Calculated properties

MgGe2Se5 (C2221) | r²SCAN+rVV10 | calculated least direct gap: 1.90 eV
NiCoScF7 (P21/c) | r²SCAN+U | calculated least direct gap: 4.02 eV
NaAgFe2S4 (Pc) | HSE06 | calculated least direct gap: 2.17 eV
AgHf2VO7 (P-3), ISPIN = 1 | r²SCAN+U | calculated least direct gap: 3.09 eV
NbVO5 (P42/m) | r²SCAN | calculated least direct gap: 1.99 eV
ordered Mg0.5Zn0.5Be2N2 (P2/m) | HSE06 | calculated least direct gap: 5.10 eV
PrEuTiO4 (Pccn) | r²SCAN+U (remark: 4f levels left out) | calculated least direct gap: 0.28 eV
CuPI5 (P3) | r²SCAN+rVV10 | calculated least direct gap: 0.67 eV
Cs3TmSb2 (Ibam) | HSE06 (remark: 4f levels left out) | calculated least direct gap: 1.27 eV | calculated band gap with spin-orbit coupling: 1.24 eV
Mn2O(AsO4) (C2/c) | HSE06 | calculated least direct gap: 2.02 eV
KBa2SrCrTiRu2O12 (Cmme) | HSE06 | calculated least direct gap: 1.87 eV
aluminium phosphate (AlPO4) (I-4) | r²SCAN | calculated least direct gap: 6.49 eV